[PBE0] Cu₂KNbSe₄ (Pm), tellurium dopant on a selenium site (next to 1 Cu and 1 Nb), 1-in-16 replacement: computed width of the largest electronic gap close to EF = 3.165 eV, computed HOMO-LUMO gap = 3.165 eV